DFT results

Formula; Case; Functional; Hirshfeld spin population on each F atom; Hirshfeld spin population on the Br atom
gaseous CHF2Br⁻; doublet, in loosely held pieces, anion of: bromodifluoromethane; ωB97X-D3(BJ); 0.11; 0.01